Q: What does r2SCAN+rVV10 give for the (010) surface of Tb6CoTe2 (Pmc21) (ending in Tb over Te)?
A: The surface energy per unit area is 0.85 J/m^2.

Task: estimate the r2SCAN meta-GGA result for the (001) face of monoclinic LiGeTaO5 (C2/c, monoclinic) (terminated by a half-occupied layer of LiGeO, with O beneath).
Answer: surface energy per unit area 1.12 J/m^2

Task: estimate the r2SCAN meta-GGA result for the (001) face of B11 ZrAg (P4/nmm, tetragonal) (Ag-terminated, with Zr beneath).
Answer: surface energy per unit area 1.30 J/m^2

Task: estimate the r2SCAN meta-GGA result for the (11-2) face of monoclinic Tm2Al3Si2 (C2/m, monoclinic) (Si-terminated, with Tm2Al3 beneath).
Answer: surface energy per unit area 1.16 J/m^2